Simulation summary

Cl-Si(100) surface (2×1, 1 Cl on each dimer atom), etch step (*Si)2(*SiCl)SiCl + HCl(g) → (*Si)2SiCl2 + *SiHCl (HCl breaking the Si-Si dimer bond; biaxially strained by +2%), 1.23 nm² cell | HSE06-D3(BJ)//r2SCAN+rVV10 with a ωB97M-V cluster correction (remark: not checked against measurements) | energy of adsorption before reaction (negative = favourable): -0.14 eV | reaction energy from separated reactants to product: -0.43 eV